First-principles data

a free-standing (0001) film of 6 cation layers cut from wurtzite (P63mc) AlN, 2×2 cell, with 4 × (Cl⁻ added on the positive face and H⁺ added on the negative face) per 33 Å² cell by PBEsol on r2SCAN+rVV10 geometries (remark: not checked against measurements; unsure, as the film's gap is nearly or fully closed in r2SCAN+rVV10; includes the effect of the field from its faces' net charge) => slab energy in excess of the bulk crystal and free HCl at 0 K, divided by the total area of both surfaces 0.374 J/m², 0 K formation energy E_form relative to wurtzite bulk (P63mc) and HCl(g) 64.8 meV per cation, ΔE per surface charge pair added by HCl uptake, vs. the bare slab (negative if favorable) -3.367 eV
amorphous HfO2 with 6.7×10¹⁴ OH/cm², reaction O-H* + HfCl4 → O-HfCl3* + HCl at a full inhibitor layer of pyrrole (bound by pyrrole + OH* → C4H4N* + H2O; 3.3 per nm²), in-plane cell area 1.19 nm² by HSE06-D3(BJ)//r2SCAN+rVV10 (remark: not checked against measurements; from a constrained structure, not a true saddle; one patch of a glass that a learned potential made; the true top may be higher) => ETS − E(separated reactants) -0.04 eV, reaction barrier from the adsorbed state 1.06 eV, shift of the transition-state energy by the inhibitor, inhibited less uninhibited surface, each at its best site 1.73 eV
amorphous SiO2 with 4.1×10¹⁴ OH/cm², reaction [C4H7O2]* + MoCl5 → Cl* + [C4H7O2]MoCl4 at a full inhibitor layer of butanoic acid (bound by nPrCOOH + OH* → C4H7O2* + H2O; 3.4 per nm²), 1.45 nm² supercell, gas pressure 10 Pa by transition-state theory on r2SCAN+rVV10 (remark: not checked against measurements; an unconfirmed saddle; one patch of a glass that a learned potential made; the slab has a lower form; with estimated vibrations) => Arrhenius parameter Ea for the rate constant from the adsorbed state at 400 °C 1.95 eV, log10(A / s⁻¹) for the reaction from the adsorbed state at 400 °C 13.2, log10 of the surface reaction rate constant relative to the adsorbed state, k in s⁻¹, T = 400 °C -1.4, log10 of the back-reaction rate constant in s⁻¹ at 400 °C 0.6, log10 of the reactive sticking probability at 400 °C -9.9
Ru(0001), with a quarter layer of O in hcp hollows (2×2), S atom (bonded to C, and to 2 Ru of the surface) of intact adsorbed COS, coverage 0.99 per nm² by r2SCAN on r2SCAN+rVV10 geometries (remark: partly dissociated, with a bond stretched by over 18%; at best metastable, as a reacted form is lower) => Bader effective charge of sulfur in the ground state -0.12 e, Bader charge of S with the core hole (hole charge included) -0.20 e, gain in QTAIM electron population of the adsorbate due to the core hole (exaggerates the charge transfer) 0.95
loss of one H atom from adsorbed SiHBr2 to the Mo(111) surface, leaving SiBr2* and H* by rev-vdW-DF2 (remark: this method missed its lab check; the path may rise further; only an estimate, as no saddle converged; further bonds break past the saddle) => forward activation barrier from the adsorbed reactant 0.19 eV
the reaction HCN* → CH* + N* on Al/Sc-terminated Al3Sc(111) by rev-vdW-DF2 (remark: this method missed its lab check) => forward activation barrier from the adsorbed reactant 0.59 eV, Ea,app (from the gas-phase reactant) -1.15 eV
isolated neutral Mg–Sr atom pair, lowest state found, head-on (180° c.m. scattering), c.m. energies by scalar-relativistic PBE0 (remark: not checked against measurements) => distance of closest approach at 1 eV 2.800 angstrom, distance of closest approach at 3 eV 2.291 angstrom, distance of closest approach at 10 eV 1.718 angstrom, distance of closest approach at 30 eV 1.351 angstrom, distance of closest approach at 100 eV 0.994 angstrom, distance of closest approach at 300 eV 0.717 angstrom
amorphous Al2O3 with 7.2×10¹⁴ OH/cm², reaction [C4H10N]* + MoO2Cl2 → Cl* + [C4H10N]MoO2Cl* at a full inhibitor layer of butylamine (bound by BuNH2 + OH* → C4H10N* + H2O; 3.6 per nm²), less one molecule per cell,, 1.11 nm² supercell, gas pressure 10 Pa by transition-state theory on HSE06-D3(BJ)//r2SCAN+rVV10 (remark: not checked against measurements; an unconfirmed saddle; one patch of a glass that a learned potential made; other bonds change too; the slab has a lower form; with estimated vibrations) => log10 of the surface reaction rate constant relative to the adsorbed state, k in s⁻¹, T = 400 °C 3.8
an N vacancy near the interface of Al2O3 on GaN(0001), 6.2 Å into the GaN from interface 2, the N face, (000-1), of GaN against Al2O3, total charge +1, reaction: the N vacancy + H2 → 2 H on its cations by r²SCAN (remark: one path at one site in one model; not checked against measurements) => barrier for the forward reaction 0.09 eV, backward barrier 2.04 eV, energy of reaction (final minus initial state) -1.94 eV
diamond cubic Si, pair made of Au on a lattice site and Al on a lattice site, charge -1, spin 1/2, about Cs symmetry, nucleus: Al with 3 Si at 2.43 to 2.44 Å and 1 Au at 2.53 Å, part of the defect, 3.77 Å from the atom with the most spin by HSE (remark: the isotropic part lacks core polarization) => ²⁷Al isotropic hyperfine coupling constant -11.3 MHz, ²⁷Al anisotropic hyperfine constant b (A∥ = a + 2b) -0.71 MHz
InGaZnO4 (P2/m), N on O's site next to N on O's site, with its cations ordered, in its lowest form at each charge by HSE (remark: the pair may not be bound; not checked against measurements) => lowest eigenvalue of the elastic dipole tensor in charge state -2, with the Fermi level at the VBM (positive for lattice expansion) -1.4 eV, intermediate principal double-force moment of the defect (elastic dipole, positive = expansive), charge -2, Fermi level at the top of the valence band 6.5 eV, highest principal component of the elastic dipole tensor, P_max (charge state -2, Fermi level at the valence band maximum, positive for expansion of the host) 7.1 eV
loss of one Cl atom from adsorbed SiHCl to the Rh(211) surface, leaving SiH* and Cl* by harmonic transition-state theory on RPBE//rev-vdW-DF2 (remark: no saddle, as the path falls straight to the products) => base-10 logarithm of the forward reaction rate constant in s⁻¹ at 200 °C 11.8, base-10 logarithm of the forward reaction rate constant in s⁻¹ at 300 °C 11.9, base-10 logarithm of the forward reaction rate constant in s⁻¹ at 400 °C 12.0, log10 kb (s⁻¹ per site, unit coverages) at 300 °C 1.4
InN (#186), deformation-type intrinsic stacking fault (I2) on (0001), in-plane biaxial strain of +2% (positive = tensile), periodic array with 51 Å spacing by HSE06 on r2SCAN geometries (remark: not checked against measurements) => calculated band-gap shrinkage 0.064 eV, ΔEv relative to the perfect crystal 0.022 eV, conduction-band-edge shift with respect to the defect-free crystal, ΔE_CBM -0.042 eV, calculated reference band gap, defect-free bulk 0.573 eV
bare tungsten(110), reaction HfCl4 → HfCl3* + Cl* at a full inhibitor layer of thiophene (bound by thiophene → C4H4S*; 2.7 per nm²), 1.48 nm² supercell, gas pressure 10 Pa by transition-state theory on optB88-vdW//r2SCAN+rVV10 (remark: not checked against measurements; from a constrained structure, not a true saddle; with estimated vibrations) => Arrhenius parameter Ea for the rate constant from the adsorbed state at 250 °C 0.46 eV, log10 of the surface reaction rate constant relative to the adsorbed state, k in s⁻¹, T = 250 °C 8.7, log10 of the back-reaction rate constant in s⁻¹ at 250 °C 12.1, log10 of the forward rate per site in s⁻¹ at 250 °C, ignoring the reverse reaction 2.1
perovskite modification of CaTiO3, (111) film at +2% biaxial strain, space group Pc, pseudocubic axes a ≤ b ≤ c by GGA-PBEsol (remark: the same calculation in r2SCAN+rVV10 missed its lab check; the cell is polar, so this may be a frozen ferroelectric's response; r2SCAN+rVV10 missed a lab check of how strain shifts anatase's soft mode) => soft TO mode frequency for E ∥ a 75 cm^-1, polar soft-mode frequency ωSM along b 75 cm^-1, soft phonon frequency for polarization along c 118 cm^-1, ratio of the soft-mode dielectric strength to the ionic permittivity along a 0.34, Δε_soft/ε_ion along b 0.34, soft-mode share of the c-axis lattice permittivity 0.25
4H-SiC (P63mc), Al on Si's site next to interstitial C, 4H polytype, charge 0, spin 1/2, on the quasi-cubic site of Si, about Cs symmetry, nucleus: C with 4 Si at 1.86 to 1.90 Å, 3.02 Å from the atom with the most spin, mean of 2 alike by DD-PBE0 on HSE06 geometries => isotropic ¹³C hyperfine coupling constant 9.47 MHz, ¹³C anisotropic hyperfine parameter b (A∥ = a + 2b) 1.91 MHz, net spin within the atom's Voronoi cell 0.017 electrons